Simulation summary

AgBe4SbO7 (P63mc); r²SCAN; V/N 8.8 Å³ per atom
Sr4HfO6 (R-3c); r²SCAN; modulus of elasticity in shear 52 GPa; elastic modulus 132 GPa
Cd3ZnNb4O14 (C2), (010) surface; GGA-PBEsol (remark: may be polar); surface energy γ 1.05 J m-2
2H-CuCoO$_{2}$, (21$\bar{3}$0) slab, spin-unpolarized; r2SCAN+U; surface energy γ 1.75 J m-2
CaMgAl$_{4}$C$_{4}$ (P$\bar{3}$m1), (01$\bar{1}$2) slab, slab: large; the study of adsorption in HSE06+D4 (starting from r2SCAN's structures); ΔE$_{ads}$ of H (HSE06-D4) -0.04 eV
Nd$_{2}$Mn$_{2}$O$_{7}$ (Fd$\bar{3}$m); HSE (remark: 4f levels left out); calculated electronic band gap 2.29 eV
Cs$_{3}$ErAs$_{2}$ (Ibam), elements: metals; r²SCAN (remark: another defect is cheaper); minimum site-exchange energy of two unlike atoms 3.49 eV
Mg$_{3}$GeS$_{4}$ (Pm$\bar{3}$m); r2SCAN+rVV10; enthalpy of formation -1.30 eV atom⁻¹
TiNi$_{6}$Pt$_{4}$ZnAl$_{8}$ (I$\bar{4}$); r²SCAN; mass per unit volume 9.33 g/cm³; decomposition energy (negative if stable) 50 meV atom⁻¹; cohesion energy 5.04 eV atom⁻¹; D(E$_{F}$) 0.42 per eV per atom
PtGe$_{2}$ (platinum digermanide) (Fm$\bar{3}$m); r²SCAN; mean energy for a set of vacant lattice sites 0.49 eV
Sc$_{2}$HfO$_{5}$ (P$\bar{1}$); r²SCAN; enthalpy of formation -3.82 eV atom⁻¹
SrCaSb (I4/mmm); r2SCAN+rVV10; net magnetization 0.00 μ_B/atom
KTl3Zn2B4O10 (P1); r²SCAN; mass per unit volume 5.07 g/cm³; decomposition energy (negative if stable) 42 meV atom⁻¹; cohesion energy 5.13 eV atom⁻¹
Sc$_{7}$InGa$_{2}$S$_{12}$ (P$\bar{1}$); r2SCAN+rVV10; mass per unit volume 3.33 g/cm³; decomposition energy (negative if stable) 62 meV atom⁻¹; cohesion energy 5.22 eV atom⁻¹
Ta(SeO$_{3}$)F$_{3}$ (R$\bar{3}$), (0001) slab; r2SCAN+rVV10; surface energy γ 0.12 J m-2
Li2TeCl6 (P-31m); r2SCAN+rVV10; net magnetization 0.00 μ_B/atom